First-principles data

1. hcp Al (P63/mmc): r2SCAN cell parameter a 2.821 Å, unit-cell parameter c 4.645 Å